First-principles data

Formula; Space group; Functional; Volume [Å³ per atom]
TaNbV2Ni12; No. 42; r2SCAN; 11